| Compound | Functional | Remark | Result |
|---|---|---|---|
| amorphous Al62Hf38 oxynitride with 19% N | r2SCAN+rVV10 | a learned potential made the glass | harmonic heat capacity at 500 K 0.500 J/g·K; harmonic heat capacity at 600 K 0.522 J/g·K |
| amorphous As42Te39Se19 | DFT (r2SCAN) | a learned potential made the glass | dielectric constant κ (static) 20.894 |
| W59Mo33Ta8 glass (at.%) | DFT (r2SCAN) | a learned potential made the glass; some cells are partly ordered; this method failed its lab check | thermal conductivity κ at 100 K 2.42 W/(m·K); thermal conductivity κ at 150 K 3.45 W/(m·K); thermal conductivity κ at 200 K 4.46 W/(m·K); thermal conductivity κ at 250 K 5.46 W/(m·K); thermal conductivity κ at 400 K 8.47 W/(m·K); thermal conductivity κ at 500 K 10.5 W/(m·K) |
| SiO1.53N0.31 glass | r2SCAN+rVV10 | a learned potential made the glass; the cells have voids | high-frequency dielectric constant 2.44; static dielectric constant κ 4.57 |